DFT results

| compound | space group | case | functional | remark | result |
|---|---|---|---|---|---|
| ErS | Fm-3m | - | DFT-HSE06 | not the ground state | largest single-site spin moment (m_max) 2.611 μ_B |
| TlCoBiCl6 | P312, trigonal | (11-20) surface, 10.0 Å thick film | DFT-HSE06 | - | ⟨dNN⟩ 2.490 angstrom; slab thickness between the outermost nuclei 10.07 angstrom; separation of the closest pair of atoms 2.228 angstrom |
| V2Se | P4/nmm | - | DFT-r2SCAN | doubtful: it includes the strain energy of another functional's geometry | E_f -0.51 eV per atom |
| Cu2Hg4Al2TeSe7 | Pm, monoclinic | - | PET-OMat-S (machine-learned potential) | - | E_f -0.38 eV per atom |
| TiRh2Sn | I4/mmm, tetragonal | (100) surface, 8.2 Å thick film | DFT-r2SCAN | - | surface energy 1.98 J/m² |
| RbLiGeF6 | P312 | (11-20) surface, 10.4 Å film | DFT (LDA) | - | calculated lowest direct band-gap energy E_dir 2.629 eV |
| Hf2IrRhCo2Ga2 | P-4m2, tetragonal | - | PET-OMat-S (machine-learned potential) | - | enthalpy of mixing ΔH_mix from the F-43m end members HfRhCoGa and HfIrCoGa -0.728 meV per atom |
| TiAl3 | I4/mmm, tetragonal | La-for-Ti substitution (site 2 of 2), 12.5% La substitution | DFT-PBEsol | - | density of states N(E) averaged over approximately EF ± 0.4 eV 0.398 states/eV per atom |
| Mg2Cd4S5Se | Cm, monoclinic | Al-for-Cd substitution (site 2 of 4), site fraction 1/12 | DFT-HSE06 | - | calculated max. energy gap near EF 2.557 eV; calculated ε(lowest unoccupied) − ε(highest occupied) 0.000 eV |
| InAl3P2As2 | R3m, rhombohedral | Se-for-P substitution (next to 1 Al and 3 In), site fraction 1/8 | DFT-r2SCAN | - | unit-cell edge length a 4.028 angstrom; cell parameter along the c axis 39.43 angstrom; mean distance between the dopant and its 4 nearest neighbours 2.627 angstrom; volume change per atom 0.559 % |
| CaZrIr4Si4 | P4/mmm | Pd substituting for Ir, 1 in 12 | rev-vdW-DF2 | doubtful: it includes the strain energy of another functional's geometry | substitution energy 0.47 eV |
| NbWTe4 | Cm, monoclinic | freestanding sheet, number of layers: 1 | r2SCAN+rVV10 | - | density of states N(E) averaged over approximately EF ± 0.2 eV 0.615 states/eV per atom |
| BiIn2SbTe6 | - | neutral vacant Te site (site 5 of 6) in a sheet, supercell size: 20 atoms | HSE03 | - | calculated max. energy gap near EF 0.523 eV; calculated ε(lowest unoccupied) − ε(highest occupied) 0.523 eV |
| ZrCuSn | P-6m2, hexagonal | (11-20) surface, 8.8 Å thick film | SCAN+rVV10 | doubtful: it includes the strain energy of another functional's geometry | surface energy 1.74 J/m² |
| LaNi4Cu | P-6m2, hexagonal | Ag-for-Cu substitution, site fraction 1/6 | PBEsol+DMFT | - | largest screened d-shell local moment in the paramagnetic phase 0.179 μ_B; largest instantaneous d-shell moment m_inst 1.018 μ_B |
| kotulskite (PdTe) | - | vanadium-for-Pd substitution, site fraction 1/16 | DFT-r2SCAN | - | substitution energy -0.14 eV |
| HfMo2O8 | P-3m1, trigonal | - | MS0 | - | hole effective mass (harmonic mean over directions) 2.643 m₀ |
| Ta5Ru3 | P4/mmm, tetragonal | (110) surface, 9.0 Å thick film | DFT-r2SCAN | - | ⟨dNN⟩ 2.643 angstrom; slab thickness between the outermost nuclei 6.890 angstrom; separation of the closest pair of atoms 2.544 angstrom |
| BaSnGe | P2/c, monoclinic | - | DFT-PBEsol | - | calculated band gap 0.00 eV |
| Li3AlGa2O6 | C2/m | - | DFT-PBEsol | - | hole effective mass (harmonic mean over directions) 1.615 m₀; VRH shear modulus G 88.41 GPa; Young's modulus E in the Hill approximation 218.6 GPa; largest normal-mode wavenumber at the simulation cell's Brillouin-zone center 603.2 1/cm; enthalpy of mixing ΔH_mix from the R-3m end members LiAlO2 and LiGaO2 7.138 meV per atom; Hill-averaged Poisson ratio 0.236 |
| Ti2TaAl3 | Cmmm, orthorhombic | - | DFT-r2SCAN | - | unit-cell edge length a 3.987 angstrom; unit-cell edge length b 11.93 angstrom; cell parameter along the c axis 4.077 angstrom |
| Fe6SiSnGe | P-6, hexagonal | - | SCAN | - | net spin moment 1.46 μB per atom |
| Mg8O2AsS5 | Cm, monoclinic | long dopant–dopant distance | HSEsol | doubtful: it includes the strain energy of another functional's geometry | pair binding energy (negative = bound) 0.079 eV |
| Pt2ZnAu | C2/c | - | DFT-HSE06 | - | polycrystalline longitudinal sound velocity 3.664 km/s; vt (polycrystal) 1.425 km/s; θD from the mean sound velocity 193.1 K |
| CaPd2InGa | P4/nmm, tetragonal | (100) surface, 8.7 Å thick film | DFT-r2SCAN | - | surface energy 0.96 J/m² |
| Hf2ZrSnS8 | Pm | - | HSE06+D3(BJ) | - | calculated band gap 1.36 eV |
| MoRuGe | P-6m2, hexagonal | (11-20) surface, 6.3 Å thick film | DFT-r2SCAN | - | ⟨dNN⟩ 2.525 angstrom; slab thickness between the outermost nuclei 4.823 angstrom; separation of the closest pair of atoms 2.395 angstrom |
| Ag2S3 | Fdd2, orthorhombic | (100) surface, 12.0 Å thick film | DFT-r2SCAN | - | surface energy 0.46 J/m² |
| NaAg2AlF6 | R-3, rhombohedral | Sr-for-Na substitution, site fraction 1/4 | DFT-PBEsol | - | substitution energy -1.85 eV |
| cubic spinel ZnGa2O4 | - | Co-for-Zn substitution, site fraction 1/4 | vdW-DF-C09 | - | total spin moment ms of the cell 3 μ_B; largest single-site spin moment (m_max) 2.579 μ_B |
| TiIrCoAl | P4mm, tetragonal | (110) surface, 10.6 Å thick film | SG4 | - | calculated band gap 0.00 eV |
| YLu2AlLa12O4 | Pmm2, orthorhombic | - | DFT-r2SCAN | - | E_f -1.27 eV per atom |